1. Ca₃Zn₃Al(010) surface (space group Cmcm), terminated by 2 Ca, with Zn beneath: r2SCAN E_vac − E_F 2.27 eV
2. Al₃BC₃ (space group P6₃cm), aluminum monovacancy, Wyck. 6c, x/a = 0.35, y/b = 0, z/c = 0.89: r2SCAN with HSE06 band edges (remark: further charges may be stable) zero-phonon line (ZPL) for electron capture at q = -1 1.43 eV, Franck-Condon shift d_FC for capture of an electron by a center of charge -1 0.32 eV, ⟨ħω⟩ (e⁻ capture, initial q = -1) 88 meV, lower bound to the Huang-Rhys S factor for electron capture at a centre in charge state -1 3.6, configuration-coordinate crossing-point barrier for electron capture by the -1 charge state 0.97 eV, PL peak position for radiative electron capture by the -1 charge state 1.11 eV
3. NdAuSb (space group P63/mmc), (10-14) surface, ending in Au over Sb: r2SCAN surface relaxation Δz of the outer Au atoms (relative to the slab center, outward positive) -0.61 Å
4. AgCuAl₂O₄ (space group P6̄m2): r2SCAN with HSE06 band edges (remark: only lower bounds) Fermi-level limit for hole doping measured upward from the top of the valence band -1.54 eV, n-type doping limit (E_CBM − E_F) 1.05 eV
5. Cs₃Co(NO₂)₆ (cesium cobaltinitrite) (space group Fm3̄), (110) slab, terminated by O (out of N₂O), with 2 O, 2 N (out of N₂O) and O beneath, from the bulk band edges: HSE06 conduction band minimum below the vacuum level 3.36 eV
6. Lu₂Mo₃O₁₂ (lutetium molybdate) (space group Pbcn), cerium-on-lutetium substitution, growth conditions giving the lowest defect formation energy: r2SCAN with HSE06 band edges formation energy with the Fermi level at midgap -0.06 eV
7. Si₁₋ₓGeₓ (x = 0.891) (space group Fd3̄m), randomly substituted solid solution: HSE06 conduction band edge near k = (0.86, 0, 0) relative to the VBM 1.06 eV
8. Ag₂HgSnTe₂S₂(010) surface (space group Fmm2), HgSnS₂-terminated, with Ag₂Te₂ beneath and, on the other side, Ag₂Te₂-terminated, with HgSnS₂ beneath: r2SCAN+rVV10 average surface formation energy 0.41 J/m2, half the trace of the mean surface stress tensor (tensile positive) 1.1 N/m
9. wurtzite GaN (space group P63mc), C on Ga's site next to Li on Ga's site: r2SCAN E_bind for C_Ga⁺¹ + Li_Ga⁰ -> (C_Ga-Li_Ga)⁺¹ (positive if bound) 1.33 eV, E_bind for C_Ga⁺¹ + Li_Ga⁻¹ -> (C_Ga-Li_Ga)⁰ (positive if bound) 1.62 eV, E_bind for C_Ga⁺¹ + Li_Ga⁻² -> (C_Ga-Li_Ga)⁻¹ (positive if bound) 1.49 eV
10. anatase TiO2 (space group I41/amd), Mg on Ti's site next to Y on Ti's site: HSE06 magnetic moment (q = -1) 0 μ_B, magnetic moment (q = -3) 0 μ_B
11. BaTe₂F₁₀(201̄) surface (space group C2/c), terminated by 2 F, with F beneath, from the bulk band edges: r2SCAN+rVV10 conduction band minimum below the vacuum level 2.70 eV
12. NiCr2Se4 (space group C2/m), (20-1) surface, ending in Se over Cr, from the bulk band edges: HSE06 conduction band minimum below the vacuum level 4.66 eV